Calculated properties

We ran DFT (PBEsol) on Mg2HgO3 [C2/c] and found that its shear modulus (Hill average) is 53.36 GPa, its Young's modulus (Hill average) is 142.1 GPa, its Poisson's ratio (Hill average) is 0.331, its longitudinal speed of sound in a polycrystal is 5.358 km/s, its transverse speed of sound in a polycrystal is 2.692 km/s and its elastic Debye temperature is 402.1 K.
We ran HSE12s+SOC on wolframite-type ScTaO4 [P2/c] (-3% [010] uniaxial strain, lateral dimensions fixed) and found that its calculated smallest direct gap is 6.279 eV, its energy relative to the unstrained cell is 9.451 meV/atom and its uniaxial stress, positive in tension is -8.849 GPa.
When TiIr7 [Fm-3m] is calculated with GFN1-xTB (tight binding), the lowest optical phonon at the zone centre (negative if imaginary) is 84.19 cm⁻¹.
When ordered Al0.25In0.25Ga0.5OF [Amm2] is calculated with HSE06 hybrid DFT, the calculated band gap is 3.99 eV.